Calculated properties

- Au(100) slab, initially bare, with I surface coverage of 5.9 atoms per square nanometre, 1.34 nm² supercell: r2SCAN+rVV10 (remark: from a provisional projection) mean ICOHP of the intact back bonds to Au before the modification (surface Au bonded to 1 I of the added atoms) -0.71 eV, mean ICOHP of the intact back bonds to Au after the modification (surface Au bonded to 1 I of the added atoms) -0.67 eV